First-principles data

gallium zinc oxide (amorphous, 1 Ga per 2 Zn), Zn atom (bonded to 5 O; to 4 O without the defect; 2.52 Å from the defect) at an O vacancy holding two H (charge +2; as one H on metal and a hydroxyl; the missing O was bonded to 1 Ga and 3 Zn; nearest metals Ga at 1.7 Å, Zn at 2.3 Å, Zn at 2.8 Å, Zn at 3.0 Å and Zn at 3.4 Å)
functional: LAK on r2SCAN geometries
remark: such values missed their lab check; a learned potential made the glass
⁶⁷Zn quadrupolar coupling constant C_Q: 18.8 MHz

amorphous In-Ga-Zn oxide (In:Ga:Zn = 1:2:1), Zn atom (bonded to 4 O; 2.25 Å from the defect) at an O vacancy with one H 3.9 Å away (charge -1; as H on metal; the missing O was bonded to 1 In and 2 Ga; the metals nearest to the vacant site are In at 1.4 Å, Ga at 1.7 Å, Zn at 2.2 Å, Ga at 2.8 Å and Zn at 3.6 Å)
functional: LAK on r2SCAN geometries
remark: such values missed their lab check; a learned potential made the glass; metals trap two of the electrons, and in HSE06 such forms are almost never as stable as charge +1
⁶⁷Zn quadrupolar coupling constant C_Q: -22.8 MHz

indium zinc oxide (amorphous, 1 In per 2 Zn), Zn atom (bonded to 4 O; 3.96 Å from the defect) at interstitial H (charge +1; as a hydroxyl; nearest metals In at 2.5 Å, In at 2.5 Å, In at 2.6 Å, In at 2.7 Å and In at 3.5 Å)
functional: HSE06 on r2SCAN geometries
remark: such values missed their lab check; a learned potential made the glass; includes a lasting rearrangement of the glass; the sign means little, as η is near 1
⁶⁷Zn quadrupolar coupling constant C_Q: -21.5 MHz

indium zinc oxide (amorphous, 1 In per 5 Zn), Zn atom (bonded to 4 O and 1 H; to 4 O without the defect; 1.93 Å from the defect) at an O vacancy holding one H (charge -1; as H on metal; the missing O was bonded to 1 In and 3 Zn; nearest metals Zn at 1.6 Å, Zn at 1.9 Å, In at 2.1 Å, Zn at 2.5 Å and Zn at 3.1 Å)
functional: HSE06 on r2SCAN geometries
remark: such values missed their lab check; a learned potential made the glass; it may ionize in a larger cell; metals trap two of the electrons, and in HSE06 such forms are almost never as stable as charge +1; the sign means little, as η is near 1
⁶⁷Zn quadrupolar coupling constant C_Q: -23.6 MHz

amorphous Ga-Zn oxide (Ga:Zn = 1:5), Zn atom (bonded to 4 O; 2.43 Å from the defect) at interstitial H (charge +1; as a hydroxyl; nearest metals Zn at 2.4 Å, Ga at 2.5 Å, Zn at 2.6 Å, Zn at 2.6 Å and Zn at 2.8 Å)
functional: r2SCAN
remark: such values missed their lab check; a learned potential made the glass; includes a lasting rearrangement of the glass
⁶⁷Zn quadrupolar coupling constant C_Q: -23.2 MHz
EFG asymmetry parameter η: 0.69

amorphous Ga-Zn oxide (Ga:Zn = 1:1), Zn atom (neighbours O at 1.91, 2.00 and 2.05 Å; H at 1.62 Å; nearest metal Zn at 2.82 Å; 1.62 Å from the defect) at an O vacancy holding two H (charge 0; as two H on metals; the missing O was bonded to 2 Ga and 1 Zn; nearest metals Ga at 1.7 Å, Ga at 2.0 Å, Zn at 2.4 Å, Zn at 3.0 Å and Zn at 3.3 Å)
functional: HSE06 on r2SCAN geometries
remark: such values missed their lab check; a learned potential made the glass
⁶⁷Zn quadrupolar coupling constant C_Q: -17.6 MHz
EFG asymmetry parameter η: 0.29

amorphous indium gallium zinc oxide with an atomic ratio of In:Ga:Zn = 1:3:6, Zn atom (bonded to 5 O; 2.85 Å from the defect) at interstitial H (charge +1; as a hydroxyl; nearest metals Ga at 2.2 Å, Zn at 2.3 Å, Zn at 2.3 Å, Zn at 2.7 Å and Zn at 2.8 Å)
functional: r2SCAN
remark: such values missed their lab check; a learned potential made the glass; includes a lasting rearrangement of the glass
⁶⁷Zn quadrupolar coupling constant C_Q: 20.1 MHz
EFG asymmetry parameter η: 0.48